Computed values

A (110) film of TiTaSi4 (about 8 Å thick (on the ordered crystal's own axes), with Ge for the outermost Si) was studied in DFT-PBEsol, where its mean distance to the nearest neighbour equals 2.518 Å, its height between the outermost atoms equals 7.585 Å and its distance from a replaced site to the nearest atom of the rest of the film equals 2.537 Å.
Within DFT-PBEsol, a (100) thin film of TiSe (about 10 Å thick, with B for the outermost Se) is found to have a mean distance to the nearest neighbour of 2.279 Å, a height between the outermost atoms of 8.332 Å and a distance from a replaced site to the nearest atom of the rest of the film of 2.017 Å.
A two-dimensional structure of MoWS3Te (#31) (2 layers) was studied in PBE+D3(BJ), where its mean distance to the nearest neighbour equals 2.451 Å, its height between the outermost atoms equals 9.928 Å and its mean spacing of the layers equals 6.416 Å.
Within DFT-PBEsol, the (11-20) surface of CuPt-ordered AlGaAs2 (R3m) (10.0 Å film) is found to have a mean distance to the nearest neighbour of 2.448 Å, a distance between the film's outermost nuclei of 8.515 Å and a shortest distance between two atoms of 2.424 Å.
Within DFT-PBEsol, BaNaP(10-10) (#189) (6.8 Å film) is found to have a mean distance to the nearest neighbour of 2.968 Å, a distance between the film's outermost nuclei of 5.633 Å and a shortest distance between two atoms of 2.890 Å.
A two-dimensional structure of IrAsI (#156) (2 layers) was studied in PBE+D3(BJ), where its mean distance to the nearest neighbour equals 2.562 Å and its mean spacing of the layers equals 5.438 Å.
Within DFT (r2SCAN), ThSb(001) (#225) (18.9 Å film) is found to have a mean distance to the nearest neighbour of 3.138 Å, a distance between the film's outermost nuclei of 16.40 Å and a shortest distance between two atoms of 3.054 Å.
Within DFT-PBEsol, CuCo(001) (#10) (6.1 Å film) is found to have a mean distance to the nearest neighbour of 2.408 Å, a distance between the film's outermost nuclei of 4.160 Å and a shortest distance between two atoms of 2.370 Å.
A two-dimensional structure of In2SeS (#160) (2 layers) was studied in PBE+D3(BJ), where its mean distance to the nearest neighbour equals 2.599 Å, its height between the outermost atoms equals 13.47 Å and its mean spacing of the layers equals 8.187 Å.
Within DFT-PBE, the (110) surface of ScAlN2 (P4/mmm) (4.3 Å film) is found to have a mean distance to the nearest neighbour of 2.053 Å, a distance between the film's outermost nuclei of 2.272 Å and a shortest distance between two atoms of 1.942 Å.
MoWTa(100) (#42) (7.9 Å film) was studied in DFT (LDA), where its mean distance to the nearest neighbour equals 2.594 Å, its distance between the film's outermost nuclei equals 6.313 Å and its shortest distance between two atoms equals 2.528 Å.
Within DFT-PBEsol, the (11-20) surface of Ti2CN (R-3m) (6.0 Å film) is found to have a mean distance to the nearest neighbour of 1.998 Å, a distance between the film's outermost nuclei of 4.546 Å and a shortest distance between two atoms of 1.966 Å.
Within PBE+D3(BJ), a two-dimensional structure of ZrHfS4 (#12) (2 layers) is found to have a mean distance to the nearest neighbour of 2.541 Å, a height between the outermost atoms of 8.688 Å and a mean spacing of the layers of 5.767 Å.
CuBaP(11-20) (#194) (6.3 Å film) was studied in DFT-PBE, where its mean distance to the nearest neighbour equals 2.585 Å, its distance between the film's outermost nuclei equals 4.483 Å and its shortest distance between two atoms equals 2.272 Å.
Within DFT-PBEsol, Bi3Sr2K5(100) (#139) (8.6 Å film) is found to have a mean distance to the nearest neighbour of 3.480 Å, a distance between the film's outermost nuclei of 6.632 Å and a shortest distance between two atoms of 3.335 Å.
Within DFT-PBEsol, Zn2MgO3(010) (#44) (19.4 Å film) is found to have a mean distance to the nearest neighbour of 1.947 Å, a distance between the film's outermost nuclei of 17.69 Å and a shortest distance between two atoms of 1.853 Å.
Within DFT-PBE, the (0001) surface of Ti3Se4 (P63/m) (5.3 Å film) is found to have a mean distance to the nearest neighbour of 2.498 Å, a distance between the film's outermost nuclei of 4.358 Å and a shortest distance between two atoms of 2.450 Å.
Within DFT-PBEsol, ZrS2(001) (#14) (6.2 Å film) is found to have a mean distance to the nearest neighbour of 2.422 Å, a distance between the film's outermost nuclei of 5.573 Å and a shortest distance between two atoms of 2.289 Å.
Within DFT (r2SCAN), AlIn2PAs2(010) (#44) (6.2 Å film) is found to have a mean distance to the nearest neighbour of 2.520 Å, a distance between the film's outermost nuclei of 4.474 Å and a shortest distance between two atoms of 2.466 Å.
TiWO4(100) (#44) (6.0 Å film) was studied in DFT-PBE, where its mean distance to the nearest neighbour equals 1.858 Å, its distance between the film's outermost nuclei equals 5.440 Å and its shortest distance between two atoms equals 1.838 Å.
Ge(0001) (#194) (12.0 Å film) was studied in DFT-PBEsol, where its mean distance to the nearest neighbour equals 2.850 Å, its distance between the film's outermost nuclei equals 9.430 Å and its shortest distance between two atoms equals 2.825 Å.
A two-dimensional structure of MoSSe (#186) (3 layers) was studied in PBE+D3(BJ), where its mean distance to the nearest neighbour equals 2.446 Å, its height between the outermost atoms equals 15.69 Å and its mean spacing of the layers equals 6.220 Å.
rocksalt ScS(001) (#225) (15.4 Å film) was studied in DFT-PBEsol, where its mean distance to the nearest neighbour equals 2.510 Å, its distance between the film's outermost nuclei equals 13.19 Å and its shortest distance between two atoms equals 2.414 Å.
AlInO3(10-10) (#194) (11.3 Å film) was studied in DFT-PBEsol, where its mean distance to the nearest neighbour equals 1.912 Å, its distance between the film's outermost nuclei equals 10.53 Å and its shortest distance between two atoms equals 1.751 Å.